Calculated properties

crystal & space group & system & theory & remark & result \\
\hline
PtNiAl$_2$ & - & (110) surface slab, around 8 Å in thickness & DFT-PBEsol & doubtful & average DOS within approximately ±0.2 eV of the Fermi level 0.467 states/eV per atom \\
SrPdSb & No. 109 & neutral Sb vacancy, 30-atom cell, μ$_i$ = μ$_i$(pure element) & DFT-r2SCAN & - & defect formation energy 2.91 eV \\
Pt2AuCu2Pd3 & C2/m & - & DFT-PBEsol & doubtful & mixing energy relative to Pt$_2$AuCu$_5$ and Pt$_2$AuPd$_5$ in the I4/mmm structure -2.109 meV atom⁻¹ \\
BaZnGa & No. 194 & - & r2SCAN+D4 & - & average DOS within approximately ±0.4 eV of the Fermi level 0.788 states/eV per atom \\